Simulation summary

| compound | case | method | remark | zero-point energy correction to the barrier relative to the adsorbed reactant [eV] | zero-point correction to the barrier measured from the separated reactants [eV] | vibrational zero-point term in the energy of co-adsorption of both unreacted molecules [eV] | change in zero-point energy from isolated reactants to isolated products [eV] |
|---|---|---|---|---|---|---|---|
| α-cristobalite SiO2(101) with 4.9 NH2 per nm² | etch step (*O)3Si(NH2) + HF(g) + H2O(g) → (*O)3SiF + H2O(g) + NH3(g) (HF replacing NH2, with H2O as the proton's relay), 1.63 nm² cell | r2SCAN+rVV10 | the surface is metastable, as it has a lower form | 0.01 | 0.21 | 0.20 | 0.04 |